We ran DFT-PBEsol on Sc2RuFe intermetallic (space group P4/mmm) and found that its bulk modulus B is 106 GPa.
When Ta2Mo2CN3 (space group Pm) is calculated with MACE-MPA-0 (machine-learned potential), the bulk modulus B is 363 GPa.
We ran DFT-PBEsol on Ga2Al3Sb3As2 (space group Imm2) and found that its bulk modulus B is 59 GPa.
We ran DFT-PBEsol on Ga4AlSb5 (gallium aluminum antimonide) (space group Imm2) and found that its bulk modulus B is 52 GPa.
We ran DFT-PBEsol on Hf3TiCN3 (space group Pm-3m) and found that its bulk modulus B is 274 GPa.
We ran PET-OMAD-S (machine-learned potential) on W4SiGe7 (space group Imm2) and found that its bulk modulus B is 190 GPa.
When YTlS2 (yttrium thallium sulfide) (space group C2/m) is calculated with DFT-PBEsol, the bulk modulus B is 51 GPa.
We ran DFT-PBEsol on InAl3Sb3As (space group R3m) and found that its bulk modulus B is 53 GPa.
When Ti2MoAl5 intermetallic (space group I4/mmm) is calculated with PET-OMAD-S (machine-learned potential), the bulk modulus B is 129 GPa.
We ran PET-OMat-S (machine-learned potential) on Ca3BSbO3 (space group P63/mmc) and found that its bulk modulus B is 58 GPa.
We ran rVV10 on TiN2O6F2 (space group P-3) and found that its bulk modulus B is 33 GPa.
We ran DFT-PBEsol on PbSnSeTe (space group R3m) and found that its bulk modulus B is 50 GPa.
We ran SevenNet-0 (machine-learned potential) on BaMn2NAs (space group I4mm) and found that its bulk modulus B is 78 GPa.
We ran DFT-PBEsol on Y2Na2S2TeSe (space group Amm2) and found that its bulk modulus B is 55 GPa.
As measured, MgF2 (P42/mnm) has a bulk modulus of 99.6 GPa (rutile, isothermal, converted from adiabatic, ultrasonic). We ran DFT-r2SCAN on rutile MgF2 (space group P42/mnm) and found that its bulk modulus B is 110 GPa.
When Lu3NbO7 (lutetium niobium oxide) (space group Cmcm) is calculated with DFT-PBEsol, the bulk modulus B is 157 GPa.